Hole-type charge carriers in TiRhAs [F4̄3m] was studied in r2SCAN with spin–orbit coupling (remark: The undoped crystal's own electrons and holes change the coefficient by 10 μV/K or more up to 10¹⁸ per cm³ at 900 K, and the second set's often at heavier doping and lower temperature too. Those values hang on the gap, and on giving electrons and holes the same relaxation time. r2SCAN usually makes a gap too narrow. HSE06 gives these bands a gap of 1.59 eV), where its Seebeck coefficient (1e+18 cm⁻³ doping, 600 K) equals 680 uV/K, its Seebeck coefficient (1e+19 cm⁻³ doping, 600 K) equals 482 uV/K, its Seebeck coefficient (1e+20 cm⁻³ doping, 600 K) equals 291 uV/K and its Seebeck coefficient (1e+21 cm⁻³ doping, 600 K) equals 134 uV/K.

Hole-type charge carriers in CrGa₄ [Im3̄m] was studied in r2SCAN with spin–orbit coupling (remark: The undoped crystal's own electrons and holes change the coefficient by 10 μV/K or more up to 10²¹ per cm³ at 300 K, up to 10²¹ at 600 K and up to 10²¹ at 900 K, and the second set's often at heavier doping and lower temperature too. Those values hang on the overlap, and on giving electrons and holes the same relaxation time. HSE06 gives these bands no gap), where its Seebeck coefficient (1e+18 cm⁻³ doping, 600 K) equals 26 uV/K, its Seebeck coefficient (1e+19 cm⁻³ doping, 600 K) equals 27 uV/K, its Seebeck coefficient (1e+20 cm⁻³ doping, 600 K) equals 34 uV/K and its Seebeck coefficient (1e+21 cm⁻³ doping, 600 K) equals 61 uV/K.

Within HSE06 with spin–orbit coupling, holes in Ag2CdSiTeS3 [Cm] is found to have a Seebeck coefficient (1e+18 cm⁻³ doping, 600 K) of 659 uV/K, a Seebeck coefficient (1e+19 cm⁻³ doping, 600 K) of 461 uV/K, a Seebeck coefficient (1e+20 cm⁻³ doping, 600 K) of 267 uV/K and a Seebeck coefficient (1e+21 cm⁻³ doping, 600 K) of 94 uV/K.

Within HSE06 with spin–orbit coupling, electrons as charge carriers in lanthanum dititanate [C2/m] is found to have a Seebeck coefficient (1e+18 cm⁻³ doping, 600 K) of -766 uV/K, a Seebeck coefficient (1e+19 cm⁻³ doping, 600 K) of -568 uV/K, a Seebeck coefficient (1e+20 cm⁻³ doping, 600 K) of -370 uV/K and a Seebeck coefficient (1e+21 cm⁻³ doping, 600 K) of -177 uV/K.

Within r2SCAN with spin–orbit coupling, hole-type charge carriers in lithium hexahydroxyplatinate [P3̄] (remark: The holes are so heavy that they may hop rather than move in bands, which the calculation assumes) is found to have a Seebeck coefficient (1e+18 cm⁻³ doping, 600 K) of 841 uV/K, a Seebeck coefficient (1e+19 cm⁻³ doping, 600 K) of 643 uV/K, a Seebeck coefficient (1e+20 cm⁻³ doping, 600 K) of 444 uV/K and a Seebeck coefficient (1e+21 cm⁻³ doping, 600 K) of 242 uV/K.

Within HSE06 with spin–orbit coupling, electrons as charge carriers in C₁₀H₁₆O₁₀Zn [P1̄] is found to have a Seebeck coefficient (1e+18 cm⁻³ doping, 600 K) of -692 uV/K, a Seebeck coefficient (1e+19 cm⁻³ doping, 600 K) of -494 uV/K, a Seebeck coefficient (1e+20 cm⁻³ doping, 600 K) of -297 uV/K and a Seebeck coefficient (1e+21 cm⁻³ doping, 600 K) of -107 uV/K.

Within HSE06 with spin–orbit coupling, electrons in ZrAsO4 [Cm] is found to have a Seebeck coefficient (1e+18 cm⁻³ doping, 600 K) of -704 uV/K, a Seebeck coefficient (1e+19 cm⁻³ doping, 600 K) of -506 uV/K, a Seebeck coefficient (1e+20 cm⁻³ doping, 600 K) of -311 uV/K and a Seebeck coefficient (1e+21 cm⁻³ doping, 600 K) of -130 uV/K.

Electrons as charge carriers in Cu₂ZnO₄ [I4₁/amd] was studied in r2SCAN with spin–orbit coupling (remark: The undoped crystal's own electrons and holes change the coefficient by 10 μV/K or more up to 10¹⁹ per cm³ at 600 K and up to 10²⁰ at 900 K, and the second set's often at heavier doping and lower temperature too. Those values hang on the gap, and on giving electrons and holes the same relaxation time. r2SCAN usually makes a gap too narrow. HSE06 gives these bands a gap of 2.26 eV), where its Seebeck coefficient (1e+18 cm⁻³ doping, 600 K) equals -308 uV/K, its Seebeck coefficient (1e+19 cm⁻³ doping, 600 K) equals -544 uV/K, its Seebeck coefficient (1e+20 cm⁻³ doping, 600 K) equals -397 uV/K and its Seebeck coefficient (1e+21 cm⁻³ doping, 600 K) equals -204 uV/K.

Within HSE06 with spin–orbit coupling, electrons as charge carriers in ordered Mg₀.₈Zn₀.₂O [C2/m] is found to have a Seebeck coefficient (1e+18 cm⁻³ doping, 600 K) of -447 uV/K, a Seebeck coefficient (1e+19 cm⁻³ doping, 600 K) of -253 uV/K and a Seebeck coefficient (1e+20 cm⁻³ doping, 600 K) of -93 uV/K.

Electrons as charge carriers in Mg₄P₆N₁₂Se [I4̄3m] was studied in r2SCAN with spin–orbit coupling, where its Seebeck coefficient (1e+18 cm⁻³ doping, 600 K) equals -486 uV/K, its Seebeck coefficient (1e+19 cm⁻³ doping, 600 K) equals -291 uV/K and its Seebeck coefficient (1e+20 cm⁻³ doping, 600 K) equals -119 uV/K.

Electrons as charge carriers in Cu₃POSe₃ [Cm] was studied in HSE06 with spin–orbit coupling, where its Seebeck coefficient (1e+18 cm⁻³ doping, 600 K) equals -470 uV/K, its Seebeck coefficient (1e+19 cm⁻³ doping, 600 K) equals -284 uV/K, its Seebeck coefficient (1e+20 cm⁻³ doping, 600 K) equals -160 uV/K and its Seebeck coefficient (1e+21 cm⁻³ doping, 600 K) equals -72 uV/K.

Electrons as charge carriers in TlHPO₃ [P2₁/c] was studied in r2SCAN with spin–orbit coupling, where its Seebeck coefficient (1e+18 cm⁻³ doping, 600 K) equals -672 uV/K, its Seebeck coefficient (1e+19 cm⁻³ doping, 600 K) equals -474 uV/K, its Seebeck coefficient (1e+20 cm⁻³ doping, 600 K) equals -279 uV/K and its Seebeck coefficient (1e+21 cm⁻³ doping, 600 K) equals -107 uV/K.

Within HSE06 with spin–orbit coupling, electrons in InSiSe3 [P-31m] is found to have a Seebeck coefficient (1e+18 cm⁻³ doping, 600 K) of -349 uV/K, a Seebeck coefficient (1e+19 cm⁻³ doping, 600 K) of -169 uV/K and a Seebeck coefficient (1e+20 cm⁻³ doping, 600 K) of -96 uV/K.

Within r2SCAN with spin–orbit coupling, hole-type charge carriers in erbium monobismuthide [Fm3̄m] (remark: The undoped crystal's own electrons and holes change the coefficient by 10 μV/K or more up to 10²¹ per cm³ at 300 K, up to 10²¹ at 600 K and up to 10²¹ at 900 K, and the second set's often at heavier doping and lower temperature too. Those values, of which some even have their sign reversed, hang on the overlap, and on giving electrons and holes the same relaxation time. r2SCAN can close a real gap. In the DFT code and without spin-orbit coupling, HSE06 gives these bands no gap) is found to have a Seebeck coefficient (1e+18 cm⁻³ doping, 600 K) of -12 uV/K, a Seebeck coefficient (1e+19 cm⁻³ doping, 600 K) of -12 uV/K, a Seebeck coefficient (1e+20 cm⁻³ doping, 600 K) of -12 uV/K and a Seebeck coefficient (1e+21 cm⁻³ doping, 600 K) of -1 uV/K.

Electrons as charge carriers in Bi₃InS₆ [Cmc2₁] was studied in HSE06 with spin–orbit coupling, where its Seebeck coefficient (1e+18 cm⁻³ doping, 600 K) equals -642 uV/K, its Seebeck coefficient (1e+19 cm⁻³ doping, 600 K) equals -445 uV/K, its Seebeck coefficient (1e+20 cm⁻³ doping, 600 K) equals -252 uV/K and its Seebeck coefficient (1e+21 cm⁻³ doping, 600 K) equals -82 uV/K.

Holes in ScGaO3 [P63cm] was studied in HSE06 with spin–orbit coupling, where its Seebeck coefficient (1e+18 cm⁻³ doping, 600 K) equals 826 uV/K, its Seebeck coefficient (1e+19 cm⁻³ doping, 600 K) equals 627 uV/K, its Seebeck coefficient (1e+20 cm⁻³ doping, 600 K) equals 429 uV/K and its Seebeck coefficient (1e+21 cm⁻³ doping, 600 K) equals 232 uV/K.